First-principles data

r2SCAN+rVV10 gives an Os(0001) coating on quartz-structured SiO2(0001) a vertical distance across the interface of 3.36 Å.
r2SCAN+rVV10 predicts that 1L-SnSe2 supported on Sb(01-12) has an out-of-plane spacing between the 2D layer and the electrode of 3.264 Å and a shift of the vacuum level caused by the 2D overlayer of 0.965 eV.